{"formula": "CH3KO4S", "sg": "P2_1/c, no. 14", "xc": "r2SCAN+rVV10", "m_e* at 4° from [101] [m0]": 0.69, "electron effective mass m_e* along the b direction [m0]": 0.75, "m_e* at 17° from [10−1] [m0]": 2.2}
{"formula": "Li3GdP2", "sg": "P-3m1, no. 164", "xc": "DFT (r2SCAN)", "m_e* (∥ ab) [m0]": 0.30, "electron m* (∥ c) [m0]": 0.67}
{"formula": "Tm2MoSbO8", "sg": "Cmmm, no. 65", "xc": "r2SCAN+U", "electron effective mass m_e* along the a direction [m0]": 3.8, "electron effective mass m_e* along the b direction [m0]": 4.7, "electron m* (∥ c) [m0]": 5.9}
{"formula": "Cs2PaNp3O12", "sg": "P-1, no. 2", "xc": "DFT (r2SCAN)", "conduction-band effective mass along the [10−1] axis [m0]": 1.9}
{"formula": "La9Sb16Br3", "sg": "P6_3/m, no. 176", "xc": "r2SCAN+rVV10", "m_e* (∥ ab) [m0]": 3.2, "electron m* (∥ c) [m0]": 0.27}
{"formula": "NaBi3O4Cl2", "sg": "Amm2, no. 38", "xc": "DFT (r2SCAN)", "electron effective mass m_e* along the a direction [m0]": 0.38, "electron effective mass m_e* along the b direction [m0]": 0.39, "electron m* (∥ c) [m0]": 13}
{"formula": "PtTeCl2", "sg": "P-1", "xc": "r2SCAN+rVV10", "m_e* at 24° from [11−1] [m0]": 0.30, "m_e* at 27° from [1−10] [m0]": 0.94, "effective electron mass at 11° to the c direction [m0]": 2.1}
{"formula": "ZnSnSbP", "sg": "Cc, no. 9", "xc": "r2SCAN+rVV10", "effective electron mass at 2° to the c direction [m0]": 0.070, "electron effective mass m_e* along the b direction [m0]": 0.096, "m_n* at 2° to the bc-plane normal [m0]": 0.17}
{"formula": "ZrF4", "sg": "I41/amd", "xc": "DFT (r2SCAN)", "m_e* (∥ ab) [m0]": 8.0, "electron m* (∥ c) [m0]": 9.8}
{"formula": "K2NaI3", "sg": "Immm", "xc": "r2SCAN+rVV10", "electron effective mass m_e* along the a direction [m0]": 0.32, "electron effective mass m_e* along the b direction [m0]": 0.33, "electron m* (∥ c) [m0]": 0.34}
{"formula": "C16H16CdN6O8", "sg": "P-1, no. 2", "xc": "r2SCAN+rVV10", "m_e* (3° from [100]) [m0]": 3.4, "effective electron mass at 8° to the c direction [m0]": 33}
{"formula": "Sr4CaCr2O6S2", "sg": "P-4m2, no. 115", "xc": "DFT (r2SCAN)", "m_e* (∥ ab) [m0]": 2.1, "electron m* (∥ c) [m0]": 3.9}
{"formula": "CaLa2SnO6", "sg": "R3, no. 146", "xc": "DFT (r2SCAN)", "m_e* (∥ ab) [m0]": 0.92, "electron m* (∥ c) [m0]": 0.59}
{"formula": "FeGeOTe", "sg": "Pbcm, no. 57", "xc": "r2SCAN+rVV10", "electron effective mass m_e* along the b direction [m0]": 1.4, "electron m* (∥ c) [m0]": 1.6}
{"formula": "BaAgP", "sg": "Cmcm", "xc": "r2SCAN+rVV10", "electron m* (∥ c) [m0]": 0.090, "electron effective mass m_e* along the a direction [m0]": 0.26, "electron effective mass m_e* along the b direction [m0]": 0.81}
{"formula": "SrHfO3", "sg": "Imma", "xc": "DFT (r2SCAN)", "electron effective mass m_e* along the a direction [m0]": 0.42, "electron m* (∥ c) [m0]": 0.48, "electron effective mass m_e* along the b direction [m0]": 2.3}
{"formula": "SrSbO2F", "sg": "P2_1/m, no. 11", "xc": "DFT (r2SCAN)", "electron effective mass m_e* along the b direction [m0]": 0.57, "electron effective mass m_e* along the a direction [m0]": 0.63, "effective mass of electrons along the ab-plane normal [m0]": 38}
{"formula": "PdSBrCl", "sg": "P-1, no. 2", "xc": "r2SCAN+rVV10", "m_e* at 13° from [1−10] [m0]": 0.55, "effective electron mass at 6° to the c direction [m0]": 1.6, "m_e* (26° from [100]) [m0]": 8.6}
{"formula": "CuSe2O5", "sg": "C2/c, no. 15", "xc": "r2SCAN+rVV10", "electron effective mass m_e* at 32° from the (001) normal [m0]": 4.5, "m_e* (32° from [100]) [m0]": 8.9, "electron effective mass m_e* along the b direction [m0]": 11}
{"formula": "LiCdTeI", "sg": "R3m, no. 160", "xc": "r2SCAN+rVV10", "m_e* (∥ ab) [m0]": 0.14, "electron m* (∥ c) [m0]": 0.34}
{"formula": "RbLi2Cd2F7", "sg": "I4/mmm, no. 139", "xc": "DFT (r2SCAN)", "m_e* (∥ ab) [m0]": 0.50, "electron m* (∥ c) [m0]": 0.60}
{"formula": "Ba2SeICl", "sg": "P3m1, no. 156", "xc": "r2SCAN+rVV10", "m_e* (∥ ab) [m0]": 0.82, "electron m* (∥ c) [m0]": 0.40}
{"formula": "As4Se2S3", "sg": "C2/c, no. 15", "xc": "r2SCAN+rVV10", "m_e* at 10° from [10−1] [m0]": 0.44, "m_e* at 2° from [101] [m0]": 0.70, "electron effective mass m_e* along the b direction [m0]": 1.0}
{"formula": "C14H12ClNO", "sg": "Pc, no. 7", "xc": "r2SCAN+rVV10", "m_e* at 6° from [101] [m0]": 6.8, "electron effective mass m_e* along the b direction [m0]": 9.1, "effective electron mass at 24° to the c direction [m0]": 20}